1. SnPbS2 [R-3m], (10-10) slab, 8.3 Å thick film: DFT-PBEsol computed Eg 0.40 eV [lab value: bulk SnPbS2 (Pnma): optical gap = 1.05 eV]
2. SnCs4Te2S2 [Cmm2]: PET-OMAD-S (machine-learned potential) ΔHf -0.90 eV per atom
3. ordered In0.4Ga0.6P [R3m]: DFT-PBEsol a-axis lattice constant 3.968 angstrom, c lattice constant 48.85 angstrom, density 4.441 g/cc, ⟨dNN⟩ 2.400 angstrom, shortest interatomic distance 2.347 angstrom
4. ordered CdS0.5Se0.5 [P3m1], Ag substitutional on Cd (Ag_Cd) (site 2 of 6), 5.56% Ag-doped: DFT-PBEsol (remark: doubtful: the moment doesn't fit the electron count, so bands are partly filled on this k-mesh) net spin magnetisation per cell 0.556 μB, highest spin moment of any atom 0.082 μB
5. GaTe, Sb substituting for Te in a sheet, 1 in 18: DFT-PBE a-axis lattice constant 4.151 angstrom, height difference Δz between the highest and lowest atoms 5.073 angstrom, average nearest-neighbor distance at the 3-coordinate dopant site 2.638 angstrom, relative change in area per atom 1.013 %
6. PtSnSSe3 [P3m1]: PBE+D3(BJ) a-axis lattice constant 3.771 angstrom, c lattice constant 10.67 angstrom
7. NbVO4 [Pmma]: DFT-PBEsol a-axis lattice constant 3.894 angstrom, lattice constant b 6.132 angstrom, c lattice constant 8.838 angstrom, density 3.272 g/cc, ⟨dNN⟩ 1.859 angstrom, average bond length from Nb to its 5 closest atoms 1.955 angstrom
8. SnCu3 [P63/mmc], Cd substitutional on Sn (Cd_Sn), 1 in every 6 substituted: PET-OMat-S (machine-learned potential) energy of substitution 0.14 eV
9. HgS [P63mc], Ga substituting for Hg (site 2 of 3), 1 in 18: DFT-r2SCAN energy of substitution -0.99 eV
10. Al2Y [Fd-3m], neutral O at an interstitial site (O_i), supercell size: 48 atoms: DFT-PBE (remark: doubtful: the average over energy may be far from the value at the Fermi level itself, and can even change the other way) N(E) within ~0.4 eV of EF 0.478 states/eV per atom
11. epsilon-FeSi-type NiSi, (110) slab, 9.5 Å thick film: DFT (LDA) (remark: doubtful: it includes the strain energy of another functional's geometry) γ_surf 1.35 J m⁻²
12. PbSiC2 [P3m1], Al substitutional on Si (Al_Si) (site 2 of 3), 1 in every 9 substituted: SCAN (remark: doubtful: it includes the strain energy of another functional's geometry) energy of substitution -0.15 eV